Computed values

| crystal | space group | theory | result |
|---|---|---|---|
| CaLa₆Zn₅ | Cmmm, orthorhombic | r²SCAN | average volume of calcium atoms by Bader partitioning 17.1 Å^3; average volume of lanthanum atoms by Bader partitioning 27.6 Å^3; average volume of zinc atoms by Bader partitioning 30.1 Å^3 |
| Mg₂Zr₃Au₃ | P6₃/mcm, hexagonal | r²SCAN | average volume of magnesium atoms by Bader partitioning 5.8 Å^3; average volume of zirconium atoms by Bader partitioning 17.1 Å^3; average volume of gold atoms by Bader partitioning 31.8 Å^3 |
| K3Sr2UTe6 | C2/m | r2SCAN+rVV10 | average volume of potassium atoms by Bader partitioning 22.8 Å^3; average volume of strontium atoms by Bader partitioning 20.6 Å^3; average volume of uranium atoms by Bader partitioning 22.2 Å^3; average volume of tellurium atoms by Bader partitioning 53.6 Å^3 |
| BaCu2Sb2 | I4/mmm | r²SCAN | average volume of barium atoms by Bader partitioning 26.9 Å^3; average volume of copper atoms by Bader partitioning 16.6 Å^3; average volume of antimony atoms by Bader partitioning 30.6 Å^3 |
| ScPdIn₅ | P4/mmm, tetragonal | r²SCAN | average volume of scandium atoms by Bader partitioning 13.2 Å^3; average volume of palladium atoms by Bader partitioning 21.1 Å^3; average volume of indium atoms by Bader partitioning 24.4 Å^3 |
| Li4Si2H | Cmmm | r²SCAN | average volume of lithium atoms by Bader partitioning 3.6 Å^3; average volume of silicon atoms by Bader partitioning 31.6 Å^3; average volume of hydrogen atoms by Bader partitioning 13.2 Å^3 |
| FePd₉Sn₂ | P4/mmm, tetragonal | r²SCAN | average volume of iron atoms by Bader partitioning 11.0 Å^3; average volume of palladium atoms by Bader partitioning 16.0 Å^3; average volume of tin atoms by Bader partitioning 15.4 Å^3 |
| Fe₄CoIr₅ | Pmmm, orthorhombic | r²SCAN | average volume of iron atoms by Bader partitioning 9.4 Å^3; average volume of cobalt atoms by Bader partitioning 9.6 Å^3; average volume of iridium atoms by Bader partitioning 17.1 Å^3 |